Calculated properties

When a slab model of the orthorhombic Pca21 Hf0.5Zr0.5O2 (001) surface (free-standing, 4 cation layers) (polarization along the c axis, alternating Hf/Zr layers, coverage of 2 H2O per 26 Å² on each surface) is calculated with one-shot HSE06 on r2SCAN+rVV10 orbitals and geometries (remark: this method missed its lab check; it may have no barrier to the lower form; sensitive to the arrangement of H; only metastable; the k-mesh can miss a band edge), the ionisation energy (from the bulk band edge, polarization's positive face) is 5.55 eV and the ionisation energy (from the bulk band edge, polarization's negative face) is 6.12 eV.

When an unsupported 6-cation-layer Hf0.5Zr0.5O2 (-111) slab cleaved from the monoclinic P21/c phase (Hf/Zr alternating plane by plane, clean surfaces, 2 substitutional Ga at Hf sites with 1 O vacancy in a 44 Å² lateral cell, dopants in the second cation layer from the surface) is calculated with r2SCAN+rVV10 (remark: not checked against measurements; includes a move of the O vacancy to the surface; the k-mesh can miss a band edge), the ionisation energy (face near the dopants) is 6.76 eV, the ionisation energy (far face) is 6.82 eV, the electron affinity (face near the dopants) is 2.78 eV, the electron affinity (far face) is 2.84 eV and the calculated band gap (counting any surface states) is 4.0 eV.

When a slab model of the orthorhombic Pca21 Hf0.5Zr0.5O2 (010) surface (free-standing, 6 cation layers) (polar axis c, Hf and Zr in alternate planes, 2×1 cell, bare, doped with 1 Ti for Hf per 53 Å² cell, dopants in the second cation layer) is calculated with r2SCAN+rVV10 (remark: not checked against measurements; the k-mesh can miss a band edge), the ionisation energy (face near the dopants) is 7.90 eV, the ionisation energy (far face) is 8.08 eV, the electron affinity (face near the dopants) is 4.50 eV, the electron affinity (far face) is 4.68 eV and the calculated band gap (counting any surface states) is 3.4 eV.

We ran one-shot HSE06 on r2SCAN+rVV10 orbitals and geometries on an unsupported 6-cation-layer ZrO2 (001) slab cleaved from the monoclinic P21/c phase (2×1 cell, bare, 1 Al on Zr sites and 1 F on O sites per 54 Å² cell, dopants in the middle layers) (remark: not checked against measurements; the k-mesh can miss a band edge) and found that its ionisation energy (face with the higher vacuum level) is 8.93 eV, its ionisation energy (face with the lower vacuum level) is 8.81 eV, its electron affinity (face with the higher vacuum level) is 3.48 eV, its electron affinity (face with the lower vacuum level) is 3.36 eV and its calculated band gap (counting any surface states) is 5.5 eV.